amorphous InGaZnO4, O atom (bonded to 3 In and 1 Ga at 2.03 to 2.50 Å), defect-free, quenched sample 4 by HSE06 on r2SCAN geometries (remark: such values missed their lab check; a learned potential made the glass) -> ¹⁷O quadrupole coupling constant (C_Q) 5.37 MHz